Task: estimate the PBE0-D3(BJ) on r2SCAN+rVV10 geometries result for one Xe atom in hydrogenated amorphous silicon carbonitride (SiCN:H) with 21% H (modelled as Si46N32C26H28) (remark: not checked against measurements; the glass is a bond-switching model; in some cells counted from a lower form of the glass, or the gas only turns or shifts at the saddle).
Answer: median permeation activation energy EP (5 cells, maximum along the most favorable pathway through the glass, measured from the free gas) 4.20 eV and median percolation barrier for diffusion through 5 glass cells, each measured from its deepest site 3.79 eV

Task: estimate the r2SCAN on r2SCAN+rVV10 geometries result for one Kr atom in hydrogenated amorphous silicon carbonitride (a-SiCN:H, 39 at.% H, Si₃₆N₂₂C₂₈H₅₄ cell) (remark: not checked against measurements; the glass is a bond-switching model).
Answer: median permeation activation energy EP (5 cells, maximum along the most favorable pathway through the glass, measured from the free gas) 1.20 eV and median percolation barrier for diffusion through 5 glass cells, each measured from its deepest site 1.07 eV